First-principles data

ordered W₀.₂₅Mo₀.₇₅N [No. 187] / revPBE / average DOS within approximately ±0.4 eV of the Fermi level: 0.388 states/eV per atom
FeB-type TiSi [No. 62], Ge_Si center, dopant: Ge, 25% / GGA-PBEsol / average DOS within approximately ±0.4 eV of the Fermi level: 0.430 states/eV per atom
LaRh2B2C [I4/mmm], Lu substituting for La, 1 in 5 / DFT-LDA / average DOS within approximately ±0.4 eV of the Fermi level: 0.360 states/eV per atom
Zr₂Si [No. 140], Ta_Zr center, dopant: Ta, 6.25% / GGA-PBE / average DOS within approximately ±0.4 eV of the Fermi level: 0.523 states/eV per atom
ordered Zr₀.₇₅Ti₀.₂₅ [No. 44] / GGA-PBE / average DOS within approximately ±0.4 eV of the Fermi level: 1.246 states/eV per atom / intraband plasma frequency ωp (isotropic average): 3.606 eV / orientation-averaged ρλ product: 13.37 10⁻¹⁶ Ω m² / enthalpy of mixing ΔH_mix with respect to pure P63/mmc zirconium and P63/mmc titanium: 41.95 meV per atom
HfZrVN3 [P3m1], F substituting for N (next to 3 V and 3 Zr), 16.7% F / GGA-PBEsol / average DOS within approximately ±0.4 eV of the Fermi level: 0.536 states/eV per atom / spin polarisation of the electronic states near the Fermi level: 5.55 % / net spin magnetisation per cell: 2.109 μ_B / largest on-site spin moment: 1.956 μ_B
Pd5CaSe [P4/mmm], In substituting for Ca, 1 in 4 / GGA-PBEsol / average DOS within approximately ±0.4 eV of the Fermi level: 0.360 states/eV per atom
TiVRuC [P-3m1], Cl substituting for C (next to 6 Ti), 1 in 8 / GGA-PBEsol / average DOS within approximately ±0.4 eV of the Fermi level: 0.712 states/eV per atom